formula, case, method, remark, result
amorphous Ga-Zn oxide (Ga:Zn = 5:1), "O atom (bonded to 2 Ga and 1 Zn at 1.80 to 2.13 Å), defect-free, quenched sample 4", HSE06 on r²SCAN geometries, such values missed their lab check; a learned potential made the glass, ¹⁷O C_Q 6.00 MHz
a-In-Ga-O (cation ratio In:Ga = 1:1), "O atom (bonded to 1 In and 2 Ga at 1.84 to 2.18 Å), defect-free, melt-quenched sample 6", r2SCAN, such values missed their lab check; a learned potential made the glass, ¹⁷O C_Q 4.02 MHz; electric field gradient asymmetry parameter 0.62
a-In–Ga–Zn–O with cation ratio In:Ga:Zn = 3:2:1, "O atom (bonded to 2 In and 1 Ga; 2.90 Å from the defect) at an O vacancy (charge 0; the missing O was bonded to 1 In, 1 Ga and 2 Zn; nearest metals Ga at 1.7 Å, Zn at 2.0 Å, In at 2.4 Å, Zn at 2.5 Å and Ga at 3.2 Å)", LAK on r²SCAN geometries, such values missed their lab check; a learned potential made the glass, ¹⁷O C_Q 4.71 MHz
a-In–Ga–Zn–O with cation ratio In:Ga:Zn = 4:2:3, "O atom (bonded to 1 In, 1 Ga and 1 Zn; 3.85 Å from the defect) at an O vacancy holding one H (charge -1; as H on metal; the missing O was bonded to 1 In, 1 Ga and 2 Zn; nearest metals Ga at 1.7 Å, Zn at 1.9 Å, Zn at 1.9 Å, In at 2.6 Å and Ga at 3.2 Å)", r2SCAN, "such values missed their lab check; a learned potential made the glass; metals trap two of the electrons, and in HSE06 such forms are almost never as stable as charge +1", ¹⁷O C_Q 4.14 MHz; electric field gradient asymmetry parameter 0.76